gaseous Ti(NMe2)3(OSiH3)⁺, doublet, cation of: tris(dimethylamido)(siloxo)titanium / ωB97X-D3(BJ) / max. bond angle N-Ti-O: 116 degrees